| compound | system | method | remark | result |
|---|---|---|---|---|
| clean TiN (100) facet | reaction [C6H6N]* + HfCl4 → Cl* + [C6H6N]HfCl3 at a full inhibitor layer of aniline (bound by aniline → C6H6N* + ½ H2; 4.5 per nm²), 1.78 nm² periodic slab model | optB88-vdW//r2SCAN+rVV10 | not checked against measurements; in the adsorbed product the ligand only bridges to the surface; other bonds change too | energy of the adsorbed products relative to the separated reactants 0.48 eV |
| amorphous Si3N4 with 4.3 NH2 and 4.3 NH per nm² | reaction [C4H11N]* + HfCl4 → [C4H11N]·HfCl4* at a full inhibitor layer of butylamine (bound by BuNH2 → C4H11N*; 1.7 per nm²), 1.16 nm² cell | rev-vdW-DF2//r2SCAN+rVV10 | not checked against measurements; its edge-sharing tetrahedra may be unusually reactive; one patch of a glass that a learned potential made; the reference layer relaxed to a lower form; the separated products may be too high; the slab has a lower form | energy of the separated products relative to the separated reactants 0.69 eV |